{"formula": "IrSi", "sg": "No. 62", "case": "Rh substituting for Si (Rh(Si))", "xc": "optB86b-vdW on r2SCAN geometries", "remark": "not checked against measurements", "solution energy (against bulk Rh and bulk Si) [eV]": 3.03}
{"formula": "gaseous Ir(NMe2)", "case": "name: (dimethylamido)iridium", "xc": "binary-encounter-Bethe (BEB) theory on G0W0 levels//ωB97X-D3(BJ)", "remark": "not checked against measurements", "total electron-impact ionization cross section at 8 eV [Å²]": 0.173, "total electron-impact ionization cross section at 10 eV [Å²]": 1.41, "total electron-impact ionization cross section at 12 eV [Å²]": 2.88, "total electron-impact ionization cross section at 15 eV [Å²]": 5.05, "total electron-impact ionization cross section at 20 eV [Å²]": 8.68, "total electron-impact ionization cross section at 30 eV [Å²]": 13.4}
{"formula": "CH2CH2OH adsorbed on Mo(110) precovered with 8.9 Cl per nm²", "case": "1.12 nm² cell", "xc": "r2SCAN+rVV10//rev-vdW-DF2", "remark": "the same calculation in rev-vdW-DF2 missed its lab check on clean surfaces; the layer rearranges into a higher form than its reference, and a lower one may exist", "formation energy (against CH4(g), H2O(g) and H2(g)) [eV]": 2.78, "change in adsorption energy from the clean surface (positive if weaker) [eV]": 1.87}
{"formula": "V3Si", "sg": "Pm-3n", "case": "randomly placed Si vacancies, 6.2 per 100 lattice sites, or 25% of the Si sites, begun with parallel moments, atoms at rest, averaged over directions", "xc": "r2SCAN + Kubo-Greenwood on PBEsol geometries", "remark": "some moments ended antiparallel, which may not be the lowest order; many defects may have changed form on relaxing; this functional tends to overestimate metals' moments", "residual resistivity of one spin channel alone (spin parallel to the starting moments) [μΩ cm]": 210, "residual resistivity of one spin channel alone (spin antiparallel to the starting moments) [μΩ cm]": 210}
{"formula": "interfacial N at coincident Cu(001)/TiN(001)", "case": "1 solute per 0.83 nm², 13:9 surface unit cell match, twist angle 33.7°, TiN strain 1.5% and 1.5%", "xc": "RPBE", "remark": "the same calculation in r2SCAN missed its lab check; an idealized interface, with no sites tried inside the TiN", "Rice-Wang change in the work of separation per solute atom (negative if embrittling) (solute on the Cu fracture surface) [eV]": -0.43}
{"formula": "(1̄11) surface of monoclinic HfO₂, hydroxylated with 2.3 terminal and 2.3 bridging OH per nm²", "case": "reaction O-H* + O-Mg(C5H5)* → (O)2Mg* + CpH (later ligand exchange; following O-H* + MgCp2 → O-Mg(C5H5)* + CpH; the grafted Mg is bonded to two O and one OH of the surface), A_cell = 1.31 nm²", "xc": "transition-state theory on r2SCAN+rVV10", "remark": "this method missed its lab check on barriers; the products lie above the transition state", "log10 of the rate constant of crossing the barrier in s⁻¹ (100 °C)": -3.7, "log10 of the rate constant of crossing the barrier in s⁻¹ (200 °C)": -0.3, "log10 of the rate constant of crossing the barrier in s⁻¹ (300 °C)": 1.8, "log10 of the rate constant of crossing the barrier in s⁻¹ (400 °C)": 3.3}
{"formula": "amorphous In-Zn mixed oxide with a molar In-to-Zn ratio of 5:1", "case": "Zn atom (bonded to 5 O; 3.95 Å from the defect) at interstitial H (charge -1; as a hydroxyl; nearest metals Zn at 2.5 Å, Zn at 2.7 Å, In at 2.8 Å, In at 2.8 Å and In at 2.9 Å)", "xc": "r2SCAN", "remark": "not checked against measurements; a learned potential made the glass; it may ionize in a larger cell; metals trap two of the electrons, and in HSE06 such forms are almost never as stable as charge +1; without the cell's charged background, about 0.2 eV higher per unit of positive charge; with the core hole its sign may differ", "initial-state Zn 1s binding-energy shift (relative to its element's mean in the defect-free film) [eV]": 0.34, "initial-state Zn 1s binding-energy shift (relative to the same atom without the defect) [eV]": 0.23}
{"formula": "gaseous GaH2Br", "case": "name: bromodihydridogallium", "xc": "binary-encounter-Bethe (BEB) theory on G0W0 levels//ωB97X-D3(BJ)", "remark": "not checked against measurements", "electron energy at the peak of the ionization cross section [eV]": 64}
{"formula": "amorphous AlOF", "case": "ligand transfer F* + SiCl(CH3)3 → Cl* + SiF(CH3)3, which hands Cl to a top Al atom (originally bonded to 4 F and 2 O), 1.39 nm² cell", "xc": "r2SCAN+rVV10", "remark": "one site of one small amorphous model; the starting site has a lower form", "Cl-Al distance at the transition state (a bond that the reaction forms) [Å]": 2.68, "Si-F distance at the transition state (a bond that the reaction forms) [Å]": 2.12, "Si-Cl distance at the transition state (a bond that the reaction breaks) [Å]": 2.45, "F-Al distance at the transition state (a bond that the reaction breaks) [Å]": 3.51, "lower bound on the transition state's imaginary frequency [cm-1]": 144}
{"formula": "one Br atom on free-standing monolayer h-BN with a Stone-Wales defect", "case": "the relaxed defect's two sides differ, and one is called the upper, at the transition state for passing through", "xc": "HSE06-D3(BJ) on r2SCAN+rVV10 geometries", "remark": "bonds of the sheet break open; new bonds form within the sheet; the guest pulls one of the sheet's atoms from its place; the atom heals the defect", "net spin moment [μB]": 1, "calculated gap between the filled and empty levels at Γ (in a periodic sheet of 72 atoms) [eV]": 3.54}
{"formula": "SiO₂(101) (α-cristobalite, 4.9 single silanols/nm²)", "case": "band of the O-H stretch of hydrogen-bonded OH bonded to Si (one mode per cell) at the reacting site after the step Hf-O-H* + Ti(OMe)4 → Hf-O-Ti(OMe)3* + MeOH (earlier: HfCl4 binds at O-H and loses Cl as HCl, then H2O replaces the grafted group's Cl with OH, releasing HCl (three times)), 1.6 nm² per periodic cell", "xc": "rev-vdW-DF2", "remark": "not checked against measurements; the product may have lower forms", "infrared intensity (per cell, field normal to the surface) [km/mol]": 360}
{"formula": "amorphous In-Ga oxide (In:Ga = 1:2)", "case": "O atom (bonded to 1 In and 2 Ga; 2.76 Å from the defect) at interstitial H (charge -1; as H on metal; nearest metals Ga at 1.5 Å, Ga at 1.9 Å, Ga at 2.8 Å, In at 3.0 Å and Ga at 3.1 Å)", "xc": "r2SCAN", "remark": "not checked against measurements; a learned potential made the glass; usually not the lowest form at this charge; without the cell's charged background, about 0.2 eV higher per unit of positive charge; with the core hole its sign may differ", "initial-state O 1s binding-energy shift (relative to its element's mean in the defect-free film) [eV]": -0.36, "initial-state O 1s binding-energy shift (relative to the same atom without the defect) [eV]": 0.14}
{"formula": "initially bare Si0.5Ge0.5(100), with buckled dimers (p(2×2)), after adsorbing 9.8 H per nm²", "case": "1.23 nm² cell", "xc": "HSE06//r2SCAN+rVV10", "remark": "a rebuilt layer, which a real surface needn't reach; one random arrangement of the alloy; r2SCAN+rVV10 missed its lab check on level shifts", "highest occupied level of the slab's upper half (relative to vacuum) [eV]": -5.27, "lowest unoccupied level of the slab's upper half (relative to vacuum) [eV]": -3.35}
{"formula": "AlSb", "case": "S substituting for Sb (S(Sb)), charge state +1", "xc": "PBEsol", "on-site force constant of S (in any direction) [eV/Å²]": 5.1}
{"formula": "1L-GeS in the SnS-type phase", "case": "at +4% strain along the armchair axis with the other axis held, in a form that is relaxed from a start with the two planes slid opposite ways, and the metals close together between the chalcogens, on the polar form's lattice", "xc": "r2SCAN+rVV10", "remark": "not checked against measurements", "energy relative to the polar form [meV per 4-atom cell]": 80.09}
{"formula": "rearranged form of fluorinated wurtzite ZnO(10-10), with F", "case": "recoil ejection of F from the surface, kick along the outward normal to the F atom, which has 2 F-Zn bonds to the surface and is outermost, 1.34 nm² cell at 0 K", "xc": "HSE06 on r2SCAN geometries", "remark": "not checked against measurements", "frozen-atom removal energy (to take neutral F far away with every atom frozen) [eV]": 5.47}
{"formula": "MoP", "sg": "No. 187", "case": "Wᵢ diffusion", "xc": "HSE06 on r2SCAN geometries", "remark": "not checked against measurements; a lower path may be missing; a hybrid on so coarse a k-mesh is unreliable in a metal", "migration barrier (within the (001) plane) [eV]": 0.72}
{"formula": "α-Al₂O₃", "case": "vacancy–Ga defect pair (V(Al)–Ga(Al)), charge -2, spin 1/2, about C1 symmetry, nucleus: Al with 6 O at 1.90 to 1.94 Å, part of the defect, 3.79 Å from the atom with the most spin", "xc": "r2SCAN on HSE06 geometries", "remark": "the isotropic part lacks core polarization", "isotropic ²⁷Al hyperfine coupling a [MHz]": -0.56, "axial ²⁷Al hyperfine coupling b (A∥ = a + 2b) [MHz]": 0.31}
{"formula": "amorphous In-Ga-Zn-O (In:Ga:Zn = 2:1:3)", "case": "O atom (bonded to 1 In, 1 Ga and 2 Zn; 3.46 Å from the defect) at interstitial H (charge -1; as H on metal; nearest metals Zn at 1.6 Å, Zn at 1.7 Å, Zn at 2.8 Å, Zn at 2.8 Å and Ga at 3.0 Å)", "xc": "HSE06 on r2SCAN geometries", "remark": "such values missed their lab check; a learned potential made the glass; usually not the lowest form at this charge", "quadrupole coupling C_Q of ¹⁷O [MHz]": 1.58}
{"formula": "orthorhombic Hf₀.₅Zr₀.₅O₂(100)/amorphous SiO₂ stack", "case": "Zr atom (bonded to 6 O at 1.99 to 2.61 Å and 1 Cl at 3.13 Å; bonded to the added Cl; 1.5 Å into the orthorhombic Hf0.5Zr0.5O2 from the interface) at an O vacancy with added Cl (charge +3; 0.5 Å into the amorphous SiO2 from the interface) in a stack", "xc": "r2SCAN ΔSCF on HSE06 geometries", "remark": "atoms' shifts narrowly missed their lab check; one small model of the interface; the alloy is an ordered stand-in", "core-level Zr 3d binding-energy shift (relative to the same atom without the defect) [eV]": 0.67}
{"formula": "dissociation of adsorbed CH₃CH₂OH into adsorbed CH₂CH₂OH and H on PF₃-precovered Ru(0001) (2.9 PF₃ per nm²)", "case": "slab cell with a surface area of 1.02 nm²", "xc": "optB88-vdW//rev-vdW-DF2", "remark": "not checked against measurements", "reaction energy (each species adsorbed separately) [eV]": -0.02}
{"formula": "RuTi", "sg": "Pm-3m", "case": "Cd migration by the vacancy mechanism, on Ti's site, paired with a vacancy of Ti", "xc": "r2SCAN", "Bader charge of Cd (at the transition state) [e]": 0.07, "magnetic moment of Cd (at the transition state) [μB]": 0, "relaxation volume (at the transition state) [Å³]": 3.1, "shortest Cd-Ru distance (at the transition state) [Å]": 2.73, "shortest Cd-Ti distance (at the transition state) [Å]": 3.01}
{"formula": "the reaction Al(CH3CH(CH2)CH3)Cl* → AlCl* + CH3CH(CH2)CH3* on Al-terminated D023-ZrAl3(110)", "xc": "r2SCAN+rVV10//rev-vdW-DF2", "remark": "this method puts whole depositions too far uphill", "reaction energy (each species adsorbed separately) [eV]": 0.39}
{"formula": "ZrO₂ (polar orthorhombic, No. 29) doped with V on 6.25% of cation sites and N on 3.12% of anion sites", "case": "zero stress, single Zr₃₀V₂O₆₂N₂ SQS, single domain, axis 1 ∥ long axis, axis 3 ∥ P (fluorite reference)", "xc": "HSE06", "remark": "not checked against measurements", "elastic constant C11 [GPa]": 282, "elastic constant C22 [GPa]": 382, "elastic constant C33 [GPa]": 381, "elastic constant C23 [GPa]": 127, "elastic constant C13 [GPa]": 81, "elastic constant C12 [GPa]": 110}